Simulation summary

crystal & symmetry & system & functional & remark & result \\
\hline
RhAs$_4$ & P2$_1$/c, #14 & - & r2SCAN+rVV10 & - & density 7.09 g/cm^3; energy relative to competing phases 99 meV atom⁻¹; cohesive energy (E$_{coh}$) 3.91 eV/atom; density of states at the Fermi level 0.19 per eV per atom \\
InAlO & P3, #143 & - & r2SCAN & - & computed band gap E$_g$ 0.00 eV \\
RhPS & Pca2$_1$, #29 & light: 405, lifetime: 1, gap: G0W0, bands: semilocal & AMSET (on r2SCAN's bands) & - & μ$_n$ in the cell 351.5 cm2/V·s; hole drift mobility in the PV cell 315.3 cm2/V·s \\
Hf$_2$SiN$_4$ & P-4m2, #115 & - & r2SCAN & - & magnetization M 0.00 μ_B/atom \\
BaCdInBi$_2$ & I-4m2, #119 & - & r2SCAN+rVV10 & - & formation energy from the elements -0.43 eV/atom \\
(10-10)-oriented GeS surface & P6$_3$mc, #186 & - & r2SCAN & perhaps lowered by a distortion & γ$_{surf}$ 0.12 J/m² \\
Fe3Ge & Pm-3m & double counting: fixed, bands: r2scan, kelvin: 600 & r2SCAN+DMFT at 600 K with a fixed double counting & - & smaller of the magnetic-ion shares of the valence and conduction band edge states in DMFT, taken as 0 when no gap exists or a wide band sets it 0.00 % \\
Mg$_2$NbN$_3$ & R3c, #161 & - & r2SCAN & - & density 4.73 g/cm^3; energy relative to competing phases 256 meV atom⁻¹; cohesive energy (E$_{coh}$) 5.02 eV/atom \\